Calculated properties

Calculations on the reaction Zn-O + HBr → Zn-Br + H-O of one molecule with one Zn-O bond in amorphous InGaZnO4 network (one site picked for a low TS, d(Zn–O) = 2.05 Å, CN(attacked Zn) = 4 O, CN(leaving O) = 2 Ga + 2 Zn, angles to the bond at O = 99°, 113°, 126°) with r2SCAN on r2SCAN+rVV10 geometries (remark: the same calculation in r2SCAN+rVV10 missed its lab check on reaction energies; a learned potential made the glass; other bonds change too; the search is unsure in glasses with a metal; the molecule falls apart with no barrier) yield a Δ_rE relative to the infinitely separated molecule and glass, negative if exoergic of 0.28 eV.
With r2SCAN+rVV10, we obtain for diamond(111), with one H on each top C atom, after replacing 18.3 H per nm² by F (surface area of 0.88 nm² per cell) a pre-modification mean Bader charge of surface C that becomes bonded to 1 added F of 0.02 e, a final-state mean Bader charge of surface carbon bonded to 1 added F of 0.64 e, an initial mean bond distance to back-bonded C neighbors, intact bonds, for surface C that takes up 1 added F of 1.532 Å and a mean C–C back-bond length after modification, intact back bonds of surface C bonded to 1 added F of 1.537 Å.
Calculations on a Hf atom (bonded to 6 O at 2.06 to 2.25 Å and 1 H at 2.15 Å; bonded to the added H; 2.7 Å into the monoclinic HfO2(010) from the electrode's outer plane) at interstitial H (1.3 Å outside the electrode's outer plane) in a stack of W(110)/m-HfO2(010)/W(110) (+5.6 O/nm²) with LAK ΔSCF on r2SCAN geometries (remark: atoms' shifts narrowly missed their lab check; one small model of the interface; a final state screened by an electron from the metal, up to 1 eV under the poorly screened one; the shift's zero is unsure by a few tenths of an eV; the frozen core made Hf's shifts 21% too large in test molecules) yield a Hf 4f XPS chemical shift relative to the average binding energy 3–5.5 Å from the metal electrode in defect-free monoclinic HfO2(010) of -0.49 eV.
Calculations on the reaction Zn(C2H5)2(g) → ZnC2H5* + C2H5* (dissociative adsorption; ZnC2H5 goes to the As atom and C2H5 to the In atom) at two bonded surface atoms (bare In and bare As) on clean InAs(110) surface (A = 1.57 nm² per surface cell) with rev-vdW-DF2//r2SCAN+rVV10 (remark: r2SCAN+rVV10 missed its lab check on barriers) yield an activation energy from the adsorbed state of 0.40 eV, a ΔE‡ measured from the infinitely separated reactants of -0.28 eV, an activation energy of the reverse reaction of 0.69 eV and an overall energy barrier (largest rise from any state to a later one) of 0.40 eV.
With transition-state theory on PBEsol with r2SCAN+rVV10's prefactor, we obtain for a single manganese adatom on ruthenium (0001) subjected to 3% in-plane biaxial compression (remark: not checked against measurements; only a scale, as the barrier is under 3 kT) a k_hop per path along the easiest direction (T = 400 °C) of 1.2e+11 s⁻¹.
With r2SCAN on HSE06 geometries, we obtain for a Zr-on-Al substitution next to a missing N atom in wurtzite AlN (space group P6_3mc) (charge +1, spin 1/2, about Cs symmetry, nucleus: N with 4 Al at 1.90 to 1.96 Å and 1 Zr at 2.79 Å, 2.79 Å from the atom with the most spin) an e²Qq/h (¹⁴N) of 0.68 MHz and a site spin magnetisation (Voronoi-cell integration) of 0.052 electrons.
Calculations on gaseous In(SiF3)F2 with ωB97X-D3(BJ) yield an electric dipole magnitude of 2.52 D.
Calculations on RhF6 + CH3CH2OH → Rh(CH3CH2O)F5 + HF (gas-phase protonolysis) with ωB97X-D3(BJ) (remark: spin-contaminated; a ground state's spin is unsure; a species has a lower, rearranged form) yield a newly formed Rh–O bond distance in product 1 of 2.03 Å, a first-product Mayer bond order for the newly created Rh–O bond of 0.52 and a Hirshfeld charge of Rh in the first product of 0.88 e.